{"compound": "tetragonal NaAgC2", "space_group": "No. 123", "method": "MGGAC", "electron effective mass [m0]": 0.38}
{"compound": "monoclinic SrSe3", "space_group": "No. 7", "method": "HSE06", "remark": "doubtful", "electron effective mass [m0]": 0.42}
{"compound": "cubic Rb2NaRhF6", "space_group": "No. 225", "system": "lattice fixed to that of K2NaRhF6", "method": "GGA-PBEsol", "electron effective mass [m0]": 1.85}
{"compound": "BeAg2SnS4", "space_group": "I-42m", "method": "r²SCAN", "electron effective mass [m0]": 0.19}
{"compound": "trigonal Cd2Zn4S3Se3", "space_group": "No. 156", "method": "r²SCAN", "electron effective mass [m0]": 0.15}
{"compound": "orthorhombic Rb2K2Sr3CaP4", "space_group": "No. 42", "method": "optB88-vdW", "electron effective mass [m0]": 0.26}
{"compound": "Cd4MgZnSe5Te", "space_group": "Cm", "method": "GGA-PBEsol", "electron effective mass [m0]": 0.08}
{"compound": "trigonal BaPbWO6", "space_group": "No. 149", "method": "HSE06", "electron effective mass [m0]": 0.50}